We ran PBEsol+DMFT on the point defect Co_{Mn} in TaMnB4 (P6/mmm, no. 191) (substitution level 1/8) and found that its max. long-lived d moment (PM state) is 1.578 μ_B and its highest instantaneous on-site magnetic moment of the d electrons is 2.356 μ_B. We ran PET-OMat-S (machine-learned potential) on Y3PtIn5 (P-62m, no. 189) and found that its min. optical phonon freq. at Γ (imag. as negative) is 72.91 cm-1. When Mg2ZnHgSSe3 (Pm) is calculated with DFT (PBEsol) (remark: doubtful), the low-frequency dielectric constant is 10.9. We ran DFT (PBEsol) on the (010) CsLiCu2Br4 surface (I222, no. 23) (film thickness 12.5 Å) and found that its surface energy is 0.08 J/m^2. We ran rMS-RPBEl on the (100) surface of BaMnRuP2 (I-4m2) (3.9 Å film) and found that its theoretical energy band gap is 0.00 eV. When O substituting for S in CoAsS (Pmn21) (1 in 8) is calculated with hybrid DFT (HSE06), the energy of substitution is 0.13 eV. We ran hybrid DFT (HSE06) on the (100) CaFeSn3 surface (I4mm, no. 107) (film thickness 9.4 Å) (remark: doubtful: it includes the strain energy of another functional's geometry) and found that its surface energy is 0.49 J/m^2. We ran HISS on a (010) film of BeZnTe2 (about 8 Å thick ({11-20} on the underlying hexagonal axes), with Se for the outermost Te) and found that its theoretical energy band gap is 3.50 eV. We ran WC on the (100) RbK2OsO4 surface (I-4m2, no. 119) (film thickness 6.3 Å) and found that its total magnetic moment per atom is 0.12 μB per atom. We ran DFT (LDA) on the point defect Ge_{O} (next to 2 Sn) in lanthanum stannate (Fd-3m, no. 227) (substitution level 1/28) (remark: doubtful: it includes the strain energy of another functional's geometry) and found that its energy of substitution is 9.09 eV. When the point defect Va_{P}⁰ (site 1 of 3) in In3P2As (Pmm2, no. 25) (periodic cell with 24 atoms) is calculated with HSE03 (remark: doubtful: a hybrid seldom loses a moment, so this one has probably kept a false state from its start), the theoretical energy gap between occupied and unoccupied states is 0.000 eV, the cell spin magnetic moment is 0.000 μ_B and the largest on-site spin moment is 0.000 μ_B. When the point defect Cd_{Hg} in mercuric cyanamide (P2_1/c, no. 14) (substitution level 1/8) is calculated with r2SCAN+rVV10 (remark: doubtful), the average distance from the dopant site to its 2 nearest neighbors is 2.224 Å. We ran HISS on a film, in (101) orientation, of Ta5W4Zn (slab thickness ca. 13 Å, Miller indices {510} in the underlying cubic lattice, Hf substitution at the outermost Ta positions) and found that its theoretical energy band gap is 0.00 eV. We ran BEEF-vdW on YNi2Zn (Pmma, no. 51) (remark: doubtful: it includes the strain energy of another functional's geometry) and found that its formation energy per atom is -0.42 eV/atom. We ran DFT (r2SCAN) on a film, in (100) orientation, of BaRh2GeP (ca. 8 Å thick, outermost rhodium exchanged for iridium) and found that its near-Fermi-level density of states (DOS, window half-width ≈ 0.2 eV) is 0.549 states/eV per atom. We ran DFT (r2SCAN) on the point defect Sn_{Ga}⁰ in Y5Ga2Sn (Fmmm, no. 69) (relative to the pure elements, supercell of 32 atoms) and found that its defect formation energy is -0.25 eV. When the (100) Nb3WMo2 surface (Cmmm, no. 65) (film thickness 4.5 Å) is calculated with HSEsol, the theoretical energy band gap is 0.00 eV. We ran DFT (r2SCAN) on the (001) WTiO4 surface (P2_1, no. 4) (film thickness 10.1 Å) and found that its CBM depth below vacuum is 5.83 eV. We ran rVV10 on the point defect La_{U} in UCu2Si2 (I4/mmm, no. 139) (substitution level 1/5) and found that its near-Fermi-level density of states (DOS, window half-width ≈ 0.4 eV) is 0.884 states/eV per atom, its spin polarization near EF is 65.20 %, its cell spin magnetic moment is 9.819 μ_B and its largest on-site spin moment is 2.126 μ_B. When the point defect N_{i}⁰ in W7Mo (R-3m, no. 166) (periodic cell with 32 atoms) is calculated with DFT (PBEsol), the near-Fermi-level density of states (DOS, window half-width ≈ 0.4 eV) is 0.545 states/eV per atom. When KNdW2O8 (C2/m) is calculated with DD-r2SCANH, the largest on-site spin moment is 2.701 μ_B. We ran DFT (r2SCAN) on the (100) surface of HfTiZnGa (I-4m2) (4.1 Å film) and found that its theoretical energy band gap is 0.00 eV. We ran DFT (PBEsol) on LaAuPH (P3m1, no. 156) and found that its volume is 17.1 A^3/atom. We ran hybrid DFT (HSE06) on the point defect Va_{As}⁰ in InGaNAs (Pmm2, no. 25) (periodic cell with 32 atoms) and found that its near-Fermi-level density of states (DOS, window half-width ≈ 0.4 eV) is 0.066 states/eV per atom.